Calculated properties

Hf3Fe (Immm) was studied in r2SCAN meta-GGA, where its bulk resistivity times mean free path along the axis where the product is largest equals 33.1 ×10⁻¹⁶ Ω m².
Within r2SCAN+rVV10, Co₂IrNb₄Se₁₂ (C2/m) is found to have an average Bader volume per Co atom of 11.1 Å3, an average Bader volume per Ir atom of 19.9 Å3, an average Bader volume per Nb atom of 12.9 Å3 and an average Bader volume per Se atom of 25.6 Å3.
Within r2SCAN meta-GGA, CaFe₃Si₂ (P6/mmm) is found to have an interband imaginary permittivity ε″ at 3 eV of 11 and an interband imaginary permittivity ε″ at 5 eV of 6.5.
Within r2SCAN meta-GGA, Ta₄Pt₅Ge₅ (I4̄) is found to have an average Bader volume per Ta atom of 14.3 Å3, an average Bader volume per Pt atom of 24.2 Å3 and an average Bader volume per Ge atom of 18.3 Å3.
Within r2SCAN meta-GGA, HfZr₂Pt₉ (P4/mmm) is found to have an EFG tensor eigenvalue Vzz for Hf of -0.57 ×10²¹ V/m², an electric field gradient asymmetry η at the hafnium nucleus of 0.00, a Hf NQCC (absolute value) of 46.2 MHz, a highest NQR transition frequency for Hf of 9.90 MHz, an EFG tensor eigenvalue Vzz for Zr of 0.16 ×10²¹ V/m² and an electric field gradient asymmetry η at the zirconium nucleus of 0.00.
Within r2SCAN meta-GGA, Ti₂CuN (Cmcm) is found to have an unscreened Drude plasma energy of 3.28 eV, a minimum principal-axis bare plasma energy ħω_p,min of 2.66 eV, a ħω of the lowest plasmon of 14.80 eV, a −ε1/ε2 at 633 nm of 0.02, a solar absorptivity of the opaque material of 43 % and a T_vis of a 10 nm film of 25 %.
Sc₆ZrIn₅ (Immm) was studied in r2SCAN meta-GGA, where its bulk resistivity times mean free path along the axis where the product is largest equals 42.0 ×10⁻¹⁶ Ω m² and its transport spin polarization Pt equals -11 %.
Ba3AuIn3Ge2 (P-62m) was studied in r2SCAN meta-GGA, where its interband imaginary permittivity ε″ at 3 eV equals 10 and its interband imaginary permittivity ε″ at 5 eV equals 4.8.
Within r2SCAN+U, SrMo₂O₂(P₂O₇)₂ (P2₁/c) is found to have a Mo NQCC (absolute value) of 1.14 MHz and a highest NQR transition frequency for Mo of 0.310 MHz.
Within r2SCAN+rVV10, CsRbHfTe₃ (C2/c) is found to have a formation enthalpy of -1.17 eV per atom.
La₂MoN₄ (P2₁/c) was studied in r2SCAN+SOC, where its spin-splitting energy ΔE (VB) equals 0.00 meV, its spin-splitting parameter α of the valence band equals 0.00 eV Å, its spin splitting ΔCB equals 0.00 meV and its conduction-band spin-splitting coefficient α equals 0.00 eV Å.
Ba4ZnO (Cmcm) was studied in r2SCAN meta-GGA, where its net spin moment equals 0.00 μB/atom.
Within r2SCAN meta-GGA, SrCaAgZn (Amm2) is found to have a Ca NQCC (absolute value) of 0.970 MHz, a highest NQR transition frequency for Ca of 0.195 MHz, an EFG tensor eigenvalue Vzz for Ag of 8.28 ×10²¹ V/m², an electric field gradient asymmetry η at the silver nucleus of 0.24, an EFG tensor eigenvalue Vzz for Zn of -2.89 ×10²¹ V/m² and an electric field gradient asymmetry η at the zinc nucleus of 0.67.
Within r2SCAN meta-GGA, Ni₂SiP (Pbca) is found to have a stiffness coefficient c44 of 69.1 GPa, a stiffness coefficient c55 of 123 GPa and a stiffness coefficient c66 of 77.2 GPa.
Within r2SCAN meta-GGA, CaZn₂Si₂ (I4/mmm) is found to have an average interband ε₂ between 800 and 2500 nm of 8.5.
CaY₃Ti₄O₁₂ (P1) was studied in r2SCAN+U, where its stiffness coefficient c45 equals -2.6 GPa, its stiffness coefficient c46 equals 0.8 GPa and its stiffness coefficient c56 equals -2.3 GPa.